Cr₃CN₂ (space group Immm) / PET-OMat-S (machine-learned potential) / cell volume per atom 8.8 Å3/atom
Ta₃VO₁₀ (space group Pm), biaxially strained by +0.75% in the (100) plane / PET-MAD-S 1.6 (machine-learned potential) / cell volume per atom 13.5 Å3/atom